First-principles data

| Formula | Symmetry | Theory | Density [g/cm³] | Energy above competing phases [meV/atom] | Cohesive energy [eV/atom] | States at Fermi level [per eV per atom] |
|---|---|---|---|---|---|---|
| hafnium chloride (HfCl) | R-3m | DFT-r2SCAN | 7.85 | -134 | 5.31 | 0.17 |